Calculated properties

compound, case, method, remark, enthalpy change from the free reactants at 298 K [kJ/mol]
product complex for the gas-phase protonolysis reaction MoF6 + N2H4 → Mo(NH2NH)F5 + HF, singlet, PBE0-D3(BJ)//ωB97X-D3(BJ), not checked against measurements, -78.7
reactant complex for HN(CH3)2 + cyclo[OSiH2OSiH2] → CH3N(CH3)SiH2OSiH2OH in the gas phase, singlet; second reactant: a molecular model of a siloxane ring of two Si; surface modeled: silica, PW6B95-D3(BJ)//ωB97X-D3(BJ), not checked against measurements, -63.7
product complex of the gas-phase reaction Al(CH3CH(CH3)O)(CH3)2 + Si(OCH3)(OSiH3)3 → Al(CH3O)(CH3)2 + Si(OSiH3)3(OCH(CH3)2), singlet; second reactant: a molecular model of a methoxy group; surface modeled: silica, PBE0-D3(BJ)//ωB97X-D3(BJ), not checked against measurements, -104.6
pre-reaction complex of the gas-phase insertion MoOF4 + SiCl2 → MoO(SiCl2F)F3, singlet, r2SCAN-D4//ωB97X-D3(BJ), not checked against measurements, -35.6
the reactant complex of the gas-phase silylation MoI4 + SiH4 → Mo(SiH3)I3 + HI, triplet, PW6B95-D3(BJ)//ωB97X-D3(BJ), not checked against measurements, -8.9
the reactant complex of the gas-phase ligand exchange Rh(CH2CHCH2)3 + AlH3 → RhH(CH2CHCH2)2 + AlH2(CH2CHCH2), singlet, PW6B95-D3(BJ)//ωB97X-D3(BJ), not checked against measurements, -75.1
the reactant complex of the gas-phase ligand exchange ScCl3 + Si2H6 → ScHCl2 + SiH3SiH2Cl, singlet, PBE0-D3(BJ)//ωB97X-D3(BJ), not checked against measurements, -48.8
an intermediate of the gas-phase ligand exchange TiCl4 + AlI3 → TiCl3I + AlClI2, "singlet, with both the old and the new bonds", PBE0-D3(BJ)//ωB97X-D3(BJ), not checked against measurements, -48.9
the reactant complex of the gas-phase reaction MoOF4 + Si(NH2)(OSiH3)3 → MoO(NH2)F3 + SiF(OSiH3)3, singlet; second reactant: a molecular model of an amino group on oxide; surface modeled: silicon oxynitride, r2SCAN-D4//ωB97X-D3(BJ), not checked against measurements, -86.3
reactant complex of the gas-phase reaction Al(CH3CH(CH3)O)(CH3)2 + Si(OH)(CH3)(OSiH3)2 → Al(OSi(CH3)(OSiH3)2)(CH3CH(CH3)O)(CH3) + CH4, singlet; second reactant: a molecular model of a silanol beside a methyl; surface modeled: a low-k organosilicate, r2SCAN-D4//ωB97X-D3(BJ), not checked against measurements, -94.3
reactant complex of the gas-phase reaction Si(CH3)3(N(CH3)2) + Si(OH)2(OSiH3)2 → Si(CH3)3(OSi(OH)(OSiH3)2) + HN(CH3)2, singlet; second reactant: a molecular model of a geminal silanol; surface modeled: silica, r2SCAN-D4//ωB97X-D3(BJ), not checked against measurements, -51.9
product adduct in the gas-phase ligand-exchange reaction of MoF5 with Si2H6 to give MoHF4 and SiH3SiH2F, doublet, r2SCAN-D4//ωB97X-D3(BJ), not checked against measurements, -46.2
the reactant complex of the gas-phase silylation MoCl4 + SiHCl3 → Mo(SiCl3)Cl3 + HCl, triplet, PW6B95-D3(BJ)//ωB97X-D3(BJ), not checked against measurements, -13.9
product adduct in the gas-phase ligand-exchange reaction of MoOCl4 with Al(C2H5)3 to give MoO(C2H5)Cl3 and Al(C2H5)2Cl, singlet, PW6B95-D3(BJ)//ωB97X-D3(BJ), not checked against measurements, -195.2